Simulation summary

With RPBE, we obtain for diffusion of the pair of substitutional Mg and a vacancy on Ni sites along the (110) twin boundary in MnP-type NiSi (remark: not checked against measurements; the defect's lowest form includes an antisite, and might come apart; a path might leave an antisite behind) a migration energy along [001] of 1.95 eV, a migration energy along [1-10] of 1.95 eV, a lowest-direction migration energy relative to bulk of -0.12 eV and a migration barrier in the easiest direction minus the bulk's, plus the segregation energy of -1.56 eV.
With optB86b-vdW on r2SCAN geometries, we obtain for vacancy-mediated Bi diffusion in NbB2 (niobium diboride) [P6/mmm] (substitutional on the Nb site, paired with V_Nb) (remark: not checked against measurements; activation energies built on it missed their lab check) a migration barrier within the (001) plane of 5.75 eV, an upper limit on the migration energy for diffusion in all three dimensions of 7.68 eV and a peak energy of the highest impurity–vacancy exchange step, measured from the most strongly bound impurity–vacancy pair of 2.04 eV.
With RPBE, we obtain for diffusion of the interstitial O along the (112)[1-10] symmetric tilt grain boundary in C11b WSi2 (remark: not checked against measurements; some host atoms leave their sites in the lowest form) a migration energy along [1-10] of 0.93 eV, a migration energy along [11-1] of 1.16 eV, a lowest-direction migration energy relative to bulk of 0.05 eV and a migration barrier in the easiest direction minus the bulk's, plus the segregation energy of -1.82 eV.
With DFT (r2SCAN), we obtain for Fe interstitial migration in TaC (tantalum monocarbide) [Fm-3m] (remark: not checked against measurements) a barrier to long-range 3D migration of 2.06 eV and a highest saddle-point energy along the Fe diffusion path relative to bulk Fe of 7.75 eV.